First-principles data

With ωB97M-V//r²SCAN+rVV10, we obtain for the reaction F* + MoO2Cl2 → MoO2FCl2* (bound by one of its O in the place of that F) on fluorine-functionalized amorphous HfO2 at a coverage of 6.7 F/nm² (1.19 nm² of surface per supercell) (remark: not checked against measurements; one patch of a glass that a learned potential made; the slab has a lower form) a reaction energy before product desorption, relative to the separated reactants of -0.91 eV.